Within WC, Ge substituting for Si (site 1 of 2) in NbTi2Si2C5 (P3m1) (1 in 8) is found to have an electronic density of states near the Fermi level (within about 0.4 eV) of 0.314 states/eV per atom.
NbIr8 (110) (I4/mmm) (5.8 Å thick film) was studied in PET-OMAD-S (machine-learned potential), where its specific surface energy equals 2.80 J/m2.